Calculated properties

Compound & Case & Functional & Remark & Result \\
\hline
bixbyite indium oxide & N$_{O}$–H$_{i}$ pair, charge +1, spin 1/2, about C1 symmetry, nucleus: In with 4 O at 2.07 to 2.23 Å and 1 N at 2.15 Å, 2.15 Å from the atom with the most spin & PBEsol on HSE06 geometries & this charge is never the stable one & e²Qq/h of ¹¹⁵In 156 MHz; site spin magnetisation (Voronoi-cell integration) -0.006 electrons \\
Ga-Zn-O in the amorphous phase (Ga:Zn at. ratio 2:1) & Ga atom (bonded to 4 O at 1.81 to 1.91 Å) (the higher in coupling of 2 such), quenched structure 2, no defects & r2SCAN with semicore states & such values missed their lab check; a learned potential made the glass & nuclear quadrupole coupling constant C_Q of ⁷¹Ga 30.4 MHz \\
gaseous IrO(OH)2⁺ & singlet, cation of: dihydroxooxoiridium & ωB97X-D3(BJ) & - & Hirshfeld partial charge on iridium 0.85 e; Hirshfeld charge of the monatomic O ligand on the Ir center -0.01 e; Hirshfeld group charge of each hydroxido ligand 0.08 e \\
amorphous Hf2Si2O5N2 & reaction Si-O + H2O → Si-OH + H-O of one molecule with one Si-O bond, at one 1.62 Å bond picked for a low transition state and for a low product, with the attacked Si bonded to 3 O and 1 N, and the leaving O to 2 Si at an angle of 132° to the bond & PBE0-D3(BJ) on r2SCAN+rVV10 geometries & a learned potential made the glass & calculated band gap E$_g$ at Γ of the pristine host (no molecule present) 4.85 eV; calculated Γ-point band gap of the supercell in the pre-reaction complex 5.13 eV; calculated band gap E$_g$ at Γ for the transition structure 5.14 eV; calculated Γ-point electronic gap of the cell in the reaction's final state 5.18 eV \\